Calculations on 4H-silicon carbide with WC yield a theoretical energy gap of 2.1 eV. Experiment gives SiC (P63mc) a band gap of 3.1 eV (4H, 298 K).